Computed values

pristine W(110), reaction HfCl4 → HfCl3* + Cl* at a full inhibitor layer of pinacolborane (bound by HBpin → BC6H12O2* + ½ H2; 2.7 per nm²), less one molecule per cell,, A = 1.48 nm², P = 10 Pa by transition-state theory on r²SCAN+rVV10 (remark: not checked against measurements; the inhibitors move aside, over an unknown barrier; the product can fall back, so it assumes a further step that takes 1 s; with estimated vibrations) -> log10 of the site-normalized net reaction rate in s⁻¹ at 150 °C, with competing channels neglected -2.2, log10 of the site-normalized net reaction rate in s⁻¹ at 250 °C, with competing channels neglected -1.7, log10 of the site-normalized net reaction rate in s⁻¹ at 350 °C, with competing channels neglected -1.4
pristine Ru(0001), reaction [C4H11O3Si]* + HfCl4 → Cl* + [C4H11O3Si]HfCl3* at a full inhibitor layer of butyltrihydroxysilane (bound by Si(nBu)(OH)3 → SiC4H11O3* + ½ H2; 5.1 per nm²), less one molecule per cell,, 1.57 nm² of surface per supercell by r²SCAN+rVV10 (remark: not checked against measurements; the reference layer relaxed to a lower form) -> reaction energy with the products still adsorbed, referenced to the separated reactants -0.85 eV
bare Cu(111), reaction [C2H2N3]* + Ru(EtCp)2 → EtCp* + [C2H2N3]Ru(EtCp)* (Ru(EtCp)2 = bis(ethylcyclopentadienyl)ruthenium) at a full inhibitor layer of 1,2,4-triazole (bound by triazole → C2H2N3* + ½ H2; 5.4 per nm²), 1.48 nm² cell by rev-vdW-DF2//r²SCAN+rVV10 (remark: not checked against measurements; from a constrained structure, not a true saddle; its electronic state is in doubt) -> E_TS relative to the separated reactants 3.61 eV, E_a from the adsorbed state 4.39 eV
clean TiN(100) surface, reaction [C4H9S]* + Y(MeCp)3 → MeCp* + [C4H9S]Y(MeCp)2 (Y(MeCp)3 = tris(methylcyclopentadienyl)yttrium) at a full inhibitor layer of butanethiol (bound by BuSH → C4H9S* + ½ H2; 5.6 per nm²), A = 1.78 nm², P = 10 Pa by transition-state theory on r²SCAN+rVV10 (remark: not checked against measurements; an inhibitor lifts off the surface, over an unknown barrier; from a constrained structure, not a true saddle; the reference layer relaxed to a lower form; with estimated vibrations) -> log10 of the fraction of impinging molecules that react at 250 °C -47.2